Computed values

* substitutional silicon (Si_Al) near the interface in an amorphous Al2O3-on-InGa3Zn2O8 stack, both layers amorphous, 1.9 Å deep in the a-Al2O3 layer measured from interface 2, bonded to 4 O: r2SCAN (remark: one site in one model; shallow levels aren't counted) stable charge across the gap of amorphous InGa3Zn2O8 1 e